BiSc<sub>3</sub>(BO<sub>3</sub>)<sub>4</sub> (space group C2/c) by r2SCAN → net magnetization 0.00 Bohr magnetons per atom
CdS (cadmium sulfide) (space group Imm2) by r²SCAN+rVV10 → net magnetization 0.00 Bohr magnetons per atom
LuNi<sub>2</sub>O<sub>5</sub> (space group Pbam) by r²SCAN+U → net magnetization 0.00 Bohr magnetons per atom
CuHf<sub>2</sub>Ge<sub>2</sub>Se<sub>6</sub> (space group Pmn2<sub>1</sub>) by r²SCAN+D4 → net magnetization 0.00 Bohr magnetons per atom
Li<sub>2</sub>Pr<sub>2</sub>Ge<sub>3</sub> (space group Cmcm) by r2SCAN (remark: 4f moments left out) → net magnetization 0.00 Bohr magnetons per atom
post-aragonite strontium carbonate (space group Pmmn) by r²SCAN+rVV10 → net magnetization 0.00 Bohr magnetons per atom
Ba<sub>2</sub>RuN<sub>4</sub> (space group Pnma) by r²SCAN+rVV10 → net magnetization 0.00 Bohr magnetons per atom
Nb<sub>6</sub>HgBi (space group Cmcm) by r2SCAN → net magnetization 0.00 Bohr magnetons per atom